DFT results

IGZO (InGaZnO₄) (R3m), (112̄0) surface plane, 6.7 Å slab / GGA-PBE / electron affinity χ 4.78 eV
Mg₃Cd(111) (Pm3̄m), 5.0 Å slab / LDA / WF 4.02 eV
GeSi₃C₃Sn (Cm) / PET-MAD-S 1.6 (machine-learned potential) / Hill shear modulus 110.2 GPa / VRH Young's modulus 265.8 GPa / ν_VRH 0.206 / H_V (empirical estimate) 16.64 GPa / polycrystalline longitudinal sound velocity 7.972 km/s / aggregate shear-wave velocity V_S 4.852 km/s
Nb₂CAs MAX phase / GGA-PBEsol / electronic density of states near the Fermi level (within about 0.4 eV) 0.358 states/eV per atom
LiTiO2 (I41/amd), (100) surface, 10.2 Å film / GGA-PBE / surface formation energy 0.92 J/m²
HfZrN₂ (P6̄m2) / RPBE (remark: doubtful) / avg. Fermi velocity v_F 5.731 10⁵ m/s
normal spinel zinc orthostannate / r2SCAN+D3(BJ)-ATM / atomic volume 11.4 A^3/atom
Ga₃As₂Sb(010) (Cc), 7.1 Å slab / BLYP / electron affinity χ 3.46 eV
ScTaPd2Sn2 (R3m), (11-20) surface, 8.9 Å film / MACE-MPA-0 (machine-learned potential) / surface formation energy 1.22 J/m²
GaAlN₂(112̄0) (R3m), 4.7 Å slab / LDA / computed band gap 1.31 eV
YCuZn₂ (Fm3̄m) / MACE-MPA-0 (machine-learned potential) / atomic volume 17.7 A^3/atom
IrSn2 (Fm-3m) / GGA-PBE / electronic density of states near the Fermi level (within about 0.4 eV) 0.412 states/eV per atom
AlIn3 (I4/mmm) / GGA-PBE (remark: doubtful) / electronic density of states near the Fermi level (within about 0.4 eV) 0.425 states/eV per atom
Li₉Si₄ (P6₃/mmc) / PET-OMat-S (machine-learned potential) / Hill shear modulus 29.60 GPa / VRH Young's modulus 70.71 GPa / second-order elastic constant C11 80.64 GPa / second-order elastic constant C12 31.87 GPa / second-order elastic constant C13 -0.77 GPa / second-order elastic constant C33 125.5 GPa
LaLuS₃(100) (P2₁/m), 20.6 Å slab / GGA-PBE / electron affinity χ 3.57 eV
kotulskite (palladium monotelluride), V(Pd)⁰, calculated in a cell of 32 atoms / GGA-PBE / electronic density of states near the Fermi level (within about 0.4 eV) 0.517 states/eV per atom